We ran r²SCAN on a Zn atom (bonded to 4 O; 3.32 Å from the defect) at interstitial H (charge +1; as a hydroxyl; nearest metals Ga at 2.3 Å, Zn at 2.6 Å, Zn at 2.6 Å, Ga at 3.0 Å and Zn at 3.3 Å) in amorphous GaZnO_x (Ga/Zn = 2/1) (remark: such values missed their lab check; a learned potential made the glass; the sign means little, as η is near 1) and found that its ⁶⁷Zn C_Q is 10.3 MHz and its asymmetry η_Q of the quadrupole coupling tensor is 0.99. When a Zn atom (bonded to 4 O; 2.95 Å from the defect) at interstitial H (charge -1; as H on metal; nearest metals Zn at 1.6 Å, Ga at 2.6 Å, Zn at 2.7 Å, Zn at 3.0 Å and Ga at 3.0 Å) in amorphous GaZnO_x (Ga/Zn = 1/5) is calculated with r²SCAN (remark: such values missed their lab check; a learned potential made the glass; usually not the lowest form at this charge; includes a lasting rearrangement of the glass), the ⁶⁷Zn C_Q is -17.5 MHz and the asymmetry η_Q of the quadrupole coupling tensor is 0.72. When a Zn atom (bonded to 4 O; 2.77 Å from the defect) at interstitial H (charge +1; as a hydroxyl; nearest metals Zn at 2.3 Å, Zn at 2.4 Å, Zn at 2.8 Å, Zn at 2.9 Å and In at 2.9 Å) in In-Ga-Zn oxide (amorphous, 1:3:6 metal atomic ratio) is calculated with HSE06 on r2SCAN geometries (remark: such values missed their lab check; a learned potential made the glass), the ⁶⁷Zn C_Q is 20.0 MHz. When a Zn atom (bonded to 4 O; 3.46 Å from the defect) at an O vacancy (charge 0; the missing O was bonded to 2 In and 2 Zn; nearest metals In at 1.5 Å, Zn at 2.0 Å, In at 2.5 Å, Zn at 2.5 Å and Zn at 3.3 Å) in amorphous InZnO_x (In/Zn = 1/5) is calculated with HSE06 on r2SCAN geometries (remark: such values missed their lab check; a learned potential made the glass; includes a lasting rearrangement of the glass), the ⁶⁷Zn C_Q is 21.7 MHz.